crystal	system	method	remark	segregation energy at the most favorable site relative to the corresponding bulk RuAl site, negative if segregating [eV]
Sn substituting for Al at the Σ3 (112)[1-10] symmetric tilt grain boundary in CsCl-type RuAl	1.15 solute atoms per nm²	RPBE	not checked against measurements	-0.12